DFT results

compound; symmetry; case; functional; remark; result
WBe12; I4/mmm; r2SCAN structure; r2SCAN + SOC; -; "specific Sharvin conductance, (001) plane 0.376 ×10¹⁵ S/m²; specific Sharvin conductance, (100) plane 0.256 ×10¹⁵ S/m²; specific Sharvin conductance, (110) plane 0.270 ×10¹⁵ S/m²; specific Sharvin conductance, (101) plane 0.351 ×10¹⁵ S/m²; specific Sharvin conductance, (111) plane 0.336 ×10¹⁵ S/m²"
Zr5Sn3C; P63/mcm, #193; at the r2SCAN equilibrium geometry; HSE; -; "specific Sharvin conductance, (0001) plane 0.418 ×10¹⁵ S/m²; specific Sharvin conductance, (10-10) plane 0.250 ×10¹⁵ S/m²; specific Sharvin conductance, (11-20) plane 0.252 ×10¹⁵ S/m²; specific Sharvin conductance, (10-11) plane 0.378 ×10¹⁵ S/m²"
YMg4Cu; Cmmm; r2SCAN structure, axes c < a < b; r2SCAN + SOC; -; specific Sharvin conductance, (111) plane 0.465 ×10¹⁵ S/m²
LaPt2Ge2; P4/nmm, #129; at the r2SCAN equilibrium geometry; r2SCAN + SOC; -; "specific Sharvin conductance, (001) plane 0.205 ×10¹⁵ S/m²; specific Sharvin conductance, (100) plane 0.603 ×10¹⁵ S/m²; specific Sharvin conductance, (110) plane 0.615 ×10¹⁵ S/m²; specific Sharvin conductance, (101) plane 0.560 ×10¹⁵ S/m²; specific Sharvin conductance, (111) plane 0.590 ×10¹⁵ S/m²"
Pt2Si3; P63/mmc, #194; at the r2SCAN equilibrium geometry; LAK; -; "specific Sharvin conductance, (0001) plane 0.477 ×10¹⁵ S/m²; specific Sharvin conductance, (10-10) plane 0.611 ×10¹⁵ S/m²; specific Sharvin conductance, (11-20) plane 0.608 ×10¹⁵ S/m²; specific Sharvin conductance, (10-11) plane 0.600 ×10¹⁵ S/m²"
half-Heusler MgNiSb; F-43m, #216; at the r2SCAN equilibrium geometry; HSE; -; "specific Sharvin conductance, (001) plane 0.711 ×10¹⁵ S/m²; specific Sharvin conductance, (110) plane 0.699 ×10¹⁵ S/m²; specific Sharvin conductance, (111) plane 0.741 ×10¹⁵ S/m²"
MgCu2-type BaPd2; -; at the r2SCAN equilibrium geometry; r²SCAN; -; "specific Sharvin conductance, (001) plane 0.128 ×10¹⁵ S/m²; specific Sharvin conductance, (110) plane 0.130 ×10¹⁵ S/m²; specific Sharvin conductance, (111) plane 0.135 ×10¹⁵ S/m²"
V3S; I-42m; r2SCAN structure; LAK; -; "specific Sharvin conductance, (001) plane 0.434 ×10¹⁵ S/m²; specific Sharvin conductance, (100) plane 0.307 ×10¹⁵ S/m²; specific Sharvin conductance, (110) plane 0.306 ×10¹⁵ S/m²; specific Sharvin conductance, (101) plane 0.417 ×10¹⁵ S/m²; specific Sharvin conductance, (111) plane 0.402 ×10¹⁵ S/m²"
BaNi2P4; I4/mmm; r2SCAN structure; r2SCAN + SOC; -; "specific Sharvin conductance, (001) plane 0.353 ×10¹⁵ S/m²; specific Sharvin conductance, (100) plane 0.369 ×10¹⁵ S/m²; specific Sharvin conductance, (110) plane 0.408 ×10¹⁵ S/m²; specific Sharvin conductance, (101) plane 0.386 ×10¹⁵ S/m²; specific Sharvin conductance, (111) plane 0.404 ×10¹⁵ S/m²"
Hf2CuGe4; Cmcm, #63; at the r2SCAN equilibrium geometry, lattice constants ordered c < a < b; HSE; -; specific Sharvin conductance, (111) plane 0.364 ×10¹⁵ S/m²
ScCd7; Cmcm; r2SCAN structure, axes a < c < b; HSE; -; specific Sharvin conductance, (111) plane 0.432 ×10¹⁵ S/m²
LaMg4Cu; P-62m, #189; at the r2SCAN equilibrium geometry; r²SCAN; -; "specific Sharvin conductance, (0001) plane 0.579 ×10¹⁵ S/m²; specific Sharvin conductance, (10-10) plane 0.248 ×10¹⁵ S/m²; specific Sharvin conductance, (11-20) plane 0.251 ×10¹⁵ S/m²; specific Sharvin conductance, (10-11) plane 0.539 ×10¹⁵ S/m²"
YPb3; Pm-3m, #221; at the r2SCAN equilibrium geometry; HSE; -; "specific Sharvin conductance, (001) plane 0.760 ×10¹⁵ S/m²; specific Sharvin conductance, (110) plane 0.736 ×10¹⁵ S/m²; specific Sharvin conductance, (111) plane 0.736 ×10¹⁵ S/m²"
δ-ZrH2; -; at the r2SCAN equilibrium geometry; HSE; the lattice has imaginary phonons at 295 K in one or more functionals; "specific Sharvin conductance, (001) plane 0.543 ×10¹⁵ S/m²; specific Sharvin conductance, (110) plane 0.557 ×10¹⁵ S/m²; specific Sharvin conductance, (111) plane 0.565 ×10¹⁵ S/m²"
pyrite-type RhTe2; -; at the r2SCAN equilibrium geometry; r2SCAN + SOC; -; "specific Sharvin conductance, (001) plane 0.482 ×10¹⁵ S/m²; specific Sharvin conductance, (110) plane 0.488 ×10¹⁵ S/m²; specific Sharvin conductance, (111) plane 0.476 ×10¹⁵ S/m²"
6H-CaAlSi; -; at the r2SCAN equilibrium geometry; r²SCAN; -; "specific Sharvin conductance, (0001) plane 0.165 ×10¹⁵ S/m²; specific Sharvin conductance, (10-10) plane 0.379 ×10¹⁵ S/m²; specific Sharvin conductance, (11-20) plane 0.377 ×10¹⁵ S/m²; specific Sharvin conductance, (10-11) plane 0.377 ×10¹⁵ S/m²"